| Formula | Symmetry | System | Method | EA [eV] | measured |
|---|---|---|---|---|---|
| Pb3Sn2SSe4 | R3m, rhombohedral | (11-20) facet, slab thickness = 4.2 Å | DFT (PBEsol) | 3.39 | - |
| 2H-stannic sulfide | P-3m1, trigonal | 2D sheet, 2L | TPSS | 5.18 | SnS2 (P-3m1): electron affinity = 4.24 eV |
| GaAl2PAs2 | P3m1, trigonal | (11-20) facet, slab thickness = 5.9 Å | PBE+D3(BJ) | 5.02 | - |
| AlBP2 | - | Si substituting for Al in a sheet, on 1 of 8 sublattice sites | DFT (PBE) | 3.64 | - |